Calculated properties

C at the Σ5 (210)[001] symmetric tilt grain boundary in fcc Ir, one solute atom per 0.83 nm²; r2SCAN meta-GGA (remark: this method missed its lab check); energy change on moving the solute from an interstitial site in bulk Ir to the most stable segregation site -1.70 eV
NiAl in Pm$\bar{3}$m, vanadium on an aluminum site at an antiphase domain boundary lying on (110), fault vector 1/2[1$\bar{1}$1], slid laterally off the ideal configuration; PBEsol on r2SCAN geometries (remark: not checked against measurements); segregation energy at the site closest to the fault plane (negative = bound) -0.147 eV
gas-phase dissociation BCl(OMe) → BCl + OCH3; r2SCAN-D4//ωB97X-D3(BJ) (remark: not checked against measurements); 0 K bond dissociation energy 4.32 eV
Ti in P6$_{3}$/mmc, Ag impurity; r2SCAN meta-GGA (remark: this method missed its lab check); equilibrium activation energy for diffusion by the interstitial mechanism, relative to its most stable site 3.07 eV
amorphous InGaZnO$_{4}$ quenched at 270 K/ps, mean spectrum of 8 random O atoms, undefected host, quenched structure no. 3, broadening width 1 eV, energies corrected to reproduce the experimental peak in ZnO; r2SCAN with half a core hole (remark: not checked against measurements; a learned potential made the glass); maximum cross section σ$_{max}$ of the sole O K-edge absorption peak 0.97 Mb
bare (0001) face of ruthenium, reaction [C2H3O2]* + MoO2Cl2 → Cl* + [C2H3O2]MoO2Cl* at a full inhibitor layer of acetic acid (bound by AcOH → C2H3O2* + ½ H2; 7.6 per nm²), less one molecule per cell,, A = 1.57 nm², P = 10 Pa; transition-state theory on rev-vdW-DF2//r2SCAN+rVV10 (remark: not checked against measurements; from a constrained structure, not a true saddle; the adsorbed precursor is ionized, so this holds only at about one per cell; the product can fall back, so it assumes a further step that takes 1 s; the top may be a constrained point on the way into the layer; with estimated vibrations); log₁₀ of the net reaction rate per surface site (s⁻¹) at 250 °C, side reactions ignored -8.5; log₁₀ of the net reaction rate per surface site (s⁻¹) at 400 °C, side reactions ignored -9.7; log₁₀ of the net reaction rate per surface site (s⁻¹) at 550 °C, side reactions ignored -10.3
epitaxial Zn strained to the in-plane lattice of Zr(0001); DFT (PBEsol) (remark: the same calculation in r2SCAN+rVV10 missed its lab check on wetting); per-atom energy of deposited monolayer 1 relative to the unstrained bulk metal (negative if the film wets the substrate) -0.21 eV; incremental formation energy per atom of layer 2 vs. unstrained bulk metal 0.04 eV; incremental formation energy per atom of layer 3 vs. unstrained bulk metal 0.05 eV; Δγ for the first monolayer, bulk-metal reference -0.38 J m-2; binding energy per atom of the first monolayer relative to free atoms (positive = bound) 1.79 eV; energy per atom to bury the first monolayer beneath the top substrate layer 0.27 eV
Ru$_{2}$Si in Pnma, off-center N on the Si site; DFT (PBEsol) (remark: not checked against measurements); ΔE$_{f}$ relative to the most stable N site (Ru-rich limit set by E$_{f}$ = 0 for a native defect) 0.47 eV; ΔE$_{f}$ relative to the most stable N site (Si-rich limit set by E$_{f}$ = 0 for a native defect) 1.82 eV; ΔE$_{f}$ relative to the most stable N site (midpoint chemical potentials) 1.14 eV
amorphous InGaO_x (In/Ga = 1/2), O atom (bonded to 1 In and 2 Ga; 1.92 Å from the defect) at interstitial H (charge -1; as a hydroxyl; nearest metals Ga at 2.5 Å, In at 2.6 Å, Ga at 2.6 Å, In at 2.8 Å and Ga at 2.9 Å); r2SCAN meta-GGA (remark: not checked against measurements; a learned potential made the glass; metals trap two of the electrons, and in HSE06 such forms are almost never as stable as charge +1; includes a lasting rearrangement of the glass; without the cell's charged background, about 0.2 eV higher per unit of positive charge; with the core hole its sign may differ); O 1s binding energy shift in the initial-state approximation, relative to the O mean in the pristine film -0.19 eV; initial-state ΔBE(O 1s) vs. the same atom without the defect 0.20 eV
F-doped silicon oxide (SiOF) with 7 at.% F (amorphous Si$_{36}$F$_{8}$O$_{68}$ model), reaction Si-O + H2O → Si-OH + H-O of one molecule with one Si-O bond, for one representative 1.62 Å Si–O bond, attacked Si coordinated by 4 O, leaving O by 2 Si, Si–O–Si angle 135°; r2SCAN on r2SCAN+rVV10 geometries (remark: the same calculation in r2SCAN+rVV10 missed its lab check on reaction energies; the glass is a bond-switching model); energy of the product minus that of the free molecule plus the empty glass 0.55 eV
phosphorus on Ru sites in the RuAl(110) / Si-terminated 3C-SiC(111) coincidence interface, minimum-energy site, areal solute density 1/1.64 nm⁻², commensurate 13:20 surface cells, θ = 16.1°, ε(SiC) = 0.8%, -1.3%; r2SCAN meta-GGA (remark: an idealized interface, with no sites tried inside the SiC; the host has moments that may be an artifact); distance from the P solute to the nearest Si atom 2.43 Å; distance from the P solute to the nearest Ru atom 2.44 Å; distance from the P solute to the nearest Al atom 2.45 Å; net atomic charge of the P solute (Bader) -1.42 e; m$_{Hirshfeld}$ of the P solute 0.00 μB; Voronoi volume of the P solute 14.8 Å^3
monoclinic HfO$_{2}$, Hf interstitial, charge -1, spin 1/2, about C1 symmetry, nucleus: O with 5 Hf at 2.12 to 2.30 Å, 2.19 Å from the atom with the most spin; r2SCAN on HSE06 geometries; ¹⁷O quadrupolar coupling constant C$_{Q}$ 1.58 MHz; spin density integrated over the atom's Voronoi cell 0.007 electrons
gas-phase reaction AlH2(NH2) → AlH + NH3; PBE0-D3(BJ) (remark: not checked against measurements); one-step activation enthalpy at 298 K 283.2 kJ/mol; one-step activation entropy at 298 K and 1 bar 10 J/(mol K)
trigonal Te in P3$_{1}$21, substitutional Cl impurity; DD-RSH-CAM; minimum Cl–Te interatomic distance in charge state +1 2.71 Å; chlorine displacement from the lattice site in the +1 charge state 0.71 Å; minimum Cl–Te interatomic distance in charge state 0 2.52 Å; chlorine displacement from the lattice site in the 0 charge state 0.65 Å; minimum Cl–Te interatomic distance in charge state -1 2.49 Å; chlorine displacement from the lattice site in the -1 charge state 0.78 Å
gas-phase dissociative electron attachment e⁻ + ScCl2(OiPr) → ScCl(OiPr)⁻ + Cl; B2GP-PLYP-D3(BJ)//ωB97X-D3(BJ) (remark: not checked against measurements); minimum energy thermochemically required for the reaction at 0 K 4.31 eV
ligand exchange [Cu(H$_{2}$O)$_{6}$]²⁺ + H$_{2}$PO$_{4}$⁻ ⇄ [Cu(H$_{2}$PO$_{4}$)(H$_{2}$O)$_{4}$]⁺ + 2 H$_{2}$O in aqueous medium, ligand, in any protonation state: phosphate; r2SCAN-D4/SMD//B3LYP-D4 with 12 explicit outer waters (remark: the same calculation in ωB97M-V/SMD missed its lab check; the method's mean absolute error on like measurements is 1.9 log units); log K for binding at 25 °C 0.6
hydrogen–osmium neutral-atom pair in isolation, vs. E$_{cm}$, classical scattering on the repulsive part of V(r), lowest state found; scalar-relativistic LDA (remark: not checked against measurements); transport cross-section σ$_{tr}$ at E = 100 eV 1.17 Å²; transport cross-section σ$_{tr}$ at E = 300 eV 0.588 Å²; transport cross-section σ$_{tr}$ at E = 1000 eV 0.229 Å²; transport cross-section σ$_{tr}$ at E = 3000 eV 0.0847 Å²
oxygen interstitial (O_i) in a-In-Ga-Zn-O with In:Ga:Zn = 4:2:3, at a site where it rests at charge 0 as a peroxide ion, with O bonded to Ga at 1.96 Å, In at 2.19 Å, and O bonded to In at 2.09 Å, Zn at 2.19 Å, In at 2.64 Å; r2SCAN meta-GGA (remark: a learned potential made the glass; not checked against measurements, and a related check on crystals missed; a single hole may be bound too weakly; one site in one model; includes a lasting rearrangement of the glass); (0/-) CTL below the CBM 1.20 eV; (-/2-) CTL below the CBM 0.63 eV; (0/-) CTL above the VBM 0.06 eV; (-/2-) CTL above the VBM 0.62 eV
the gas-phase dissociative electron attachment e⁻ + TaF3(NH2) → TaF3 + NH2⁻; PBE0-D3(BJ)//ωB97X-D3(BJ) (remark: not checked against measurements); minimum energy thermochemically required for the reaction at 0 K 3.25 eV
the gas-phase reaction Al(MeCp)Cl2 → Al(MeCp)Cl + Cl; a collision-limit estimate on PBE0-D3(BJ) with Lindemann falloff (remark: not checked against measurements); log k upper limit (base 10, k in s⁻¹) at 300 °C and 100 Pa N$_{2}$ -25.2
amorphous Si$_{3}$N$_{4}$ with 4.3 NH$_{2}$ and 4.3 NH per 100 Å² of surface, reaction Mo(CO)6 → Mo(CO)5* + CO at a full inhibitor layer of benzotriazole (bound by benzotriazole + NH2* → C6H4N3* + NH3; 3.4 per nm²), A = 1.16 nm², P = 10 Pa; transition-state theory on r2SCAN+rVV10 (remark: not checked against measurements; a higher saddle may lie on the way; from a constrained structure, not a true saddle; its edge-sharing tetrahedra may be unusually reactive; one patch of a glass that a learned potential made; the constraint may raise the top; the slab has a lower form; with estimated vibrations); log₁₀ of the net reaction rate per surface site (s⁻¹) at 150 °C, side reactions ignored -32.5; log₁₀ of the net reaction rate per surface site (s⁻¹) at 250 °C, side reactions ignored -26.3; log₁₀ of the net reaction rate per surface site (s⁻¹) at 350 °C, side reactions ignored -22.1
the reaction CH2C(C)NH2* → CHC(C)NH2* + H* on Co(0001); rev-vdW-DF2; length of the breaking C-H bond in the transition state 1.65 Å; ν$_{imag}$ of the transition state (magnitude, slab frozen) 825 cm^-1; net adsorbate charge at the transition state from Bader analysis -0.78 e; ZPE correction to E$_{a}$,fwd -0.14 eV
3C-SiC in F-43m, Ag on Si's site, neutral, 3 unpaired electrons; r2SCAN + T-matrix and Boltzmann transport (remark: this method missed its lab check; leaves out scattering by the defect's spin or reorientation; may not be converged in the phonon mesh; rough, as it's largely extrapolated to long waves); phononic thermal conductivity at 300 K with 1 × 10²¹ defects per cubic centimetre 67.4 W/mK
gaseous BHCl2, name: dichloroborane; ωB97M-V//ωB97X-D3(BJ); Cl 3p component of the MO emptied upon vertical ionization 77 %; H 1s component of the MO emptied upon vertical ionization 18 %; rms radius of the orbital vacated by ionization without geometry relaxation 1.9 Å